DFT results

InNbB2O6 [Pmn2_1] by DFT (r2SCAN) => hole effective mass along b 1.3 m₀, hole effective mass along the c axis 1.9 m₀, a-axis hole effective mass 5.1 m₀
C9H4Br3N [P2_1/c] by r2SCAN+rVV10 shifted to the HSE06 gap => long-wavelength index of refraction 1.97, ε∞ 3.90, refractive index n (λ = 589 nm) 2.06, long-wavelength refractive-index anisotropy 0.539, optical anisotropy Δn (589 nm) 0.638, Abbe number Vd 14
Y4Ag3 [I4/mmm] by DFT (r2SCAN) => reflectance at 450 nm 52 %, reflectance at 550 nm 48 %, reflectance at 633 nm 47 %, reflectance at 650 nm 47 %
YSc3Mg4 [P4/mmm] by DFT (r2SCAN) => magnetic polarization J 0.026 T, electron spin polarisation at εF -7 %
MgRh2In [P4/mmm] by DFT (r2SCAN) => partial DOS of Rh 4d states at EF per eV and Rh atom 0.48, partial DOS of In 5s states at EF per eV and In atom 0.022, partial DOS of In 5p states at EF per eV and In atom 0.18
Cu7Mn11O24 [P1] by r2SCAN+U => magnetic polarization J 0.96 T, electron spin polarisation at εF 100 %
SrRuO3 (SRO) [Cmcm] by DFT (r2SCAN) => dNN(Ru–O) 1.95 angstrom, dNN(Sr–O) 2.54 angstrom
Sn2Se3 (tin sesquiselenide) [R-3m] by r2SCAN+rVV10 (remark: metallic, and in good metals electrons carry most of the heat) => Pugh ratio (K/G) 2.35, speed of longitudinal sound waves 3.06 km/s, transverse acoustic velocity 1.59 km/s, average sound velocity 1.78 km/s, characteristic Debye temperature Θ 179 K, minimum lattice thermal conductivity κ_min 0.40 W/mK
YH2Cl [R-3m] by r2SCAN+rVV10 => n(Y 4d) per atom summed over filled states 1.9, yttrium 4d band centre (filled states only, valence band top at zero) -4.16 eV, n(H 1s) per atom summed over filled states 1.2, hydrogen 1s band centre (filled states only, valence band top at zero) -4.07 eV, n(Cl 3p) per atom summed over filled states 5.4, chlorine 3p band centre (filled states only, valence band top at zero) -4.29 eV
Rb2Ge4O7 [P-3m1] by hybrid DFT (HSE06) => calculated Eg 4.45 eV
Cs3Li2YBr9 [P-3m1] by hybrid DFT (HSE06) => magnitude of the largest Br magnetic moment within atomic spheres 0.23 μB
Bi2MnInO6 [P1] by r2SCAN+U => magnetic polarization J 0.34 T
BaCd2Ti2O7 [Imm2] by r2SCAN+SOC => valence-band spin splitting 7 meV, spin splitting of the conduction band 0.00 meV
K4Pu3ZrO12 [Im-3m] by DFT (r2SCAN) => magnetic moment 0.00 μ_B/atom
WRh9Ga2 [P4/mmm] by DFT (r2SCAN) => Re(ε) at 633 nm -1.4, imaginary part of the dielectric constant at a wavelength of 633 nm 36
Au3InTiTe4 [P-43m] by r2SCAN+rVV10 => me* 1.70 m₀